First-principles data

DFT (r2SCAN) run on NbNi15Sb4 [C2/m] finished: density = 9.75 g/cm³, energy above competing phases = 36 meV/atom, cohesive energy = 4.44 eV/atom, states at Fermi level = 0.62 per eV per atom
DFT (r2SCAN) run on CaRu2GeN [Cmcm] finished: density = 7.08 g/cm³, energy above competing phases = -8 meV/atom, cohesive energy = 5.21 eV/atom, states at Fermi level = 0.51 per eV per atom